DFT results

Crystal, Space group, System, Functional, Unit cell dimension a [Å], b-axis lattice constant [Å], c-axis length [Å], Crystallographic density Dx [g/cm^3], avg. NN distance rNN [Å]
HgMg₃S₆Zn₂, #1, "Cm configuration, 40% heteroatomic pairs", PBEsol, 3.947, 7.554, 9.447, 3.779, 2.383